Computed values

PbIn₂SnCl₆ (R3, rhombohedral)
functional: r²SCAN shifted to the HSE06 gap + spin-orbit coupling
ordinary index no at 589 nm (E ⊥ c): 2.29
real part of the refractive index for E ∥ c at 589 nm: 2.47

C₂H₈Cl₂MnN₄O₂ (Iba2, orthorhombic)
functional: r²SCAN+rVV10 shifted to the HSE06 gap
refractive index at 589 nm for light polarized along a: 1.67
refractive index at 589 nm for light polarized along b: 1.65
real part of the refractive index for E ∥ c at 589 nm: 1.60